Calculated properties

According to PBE+D4, the (11-20) surface of InGaPAs (P3m1) (4.1 Å film) has an electron affinity χ of 3.8 eV.